Simulation summary

low-density a-InGaZnO$_4$ (ρ = 5.53 g/cm³), In atom (bonded to 6 O; 3.96 Å from the defect) at interstitial H (charge -1; as H on metal; nearest metals Zn at 1.7 Å, In at 1.9 Å, Zn at 2.9 Å, In at 2.9 Å and In at 3.4 Å) | LAK on r2SCAN geometries (remark: such values missed their lab check, which had only other elements; a learned potential made the glass; usually not the lowest form at this charge; the sign means little, as η is near 1) | quadrupole coupling C_Q of ¹¹⁵In: -142 MHz